Calculated properties

Within HSE06 on r2SCAN geometries, InAlP₂ (P-4m2) at a substitutional Ge doping level of 1.4×10²¹/cm³ (12.5% of Al positions) (ordered alloy, periodically repeated neutral dopants, lattice constants fixed at the undoped r2SCAN values, no SOC) (remark: not checked against measurements) is found to have a calculated average position of the spin-majority impurity-derived gap band with respect to the valence band top of 1.72 eV, a calculated lower edge of the majority-spin in-gap impurity band relative to the VBM of 1.38 eV, a calculated upper edge of the majority-spin impurity band in the gap, measured from the valence band maximum of 1.82 eV, a fractional occupation of the majority-spin impurity band in the band gap of 100 %, a percentage germanium character of the dopant-induced in-gap band in the majority spin channel of 29 % and a contribution of the atoms neighboring Ge to the majority-spin in-gap impurity band of 43 %.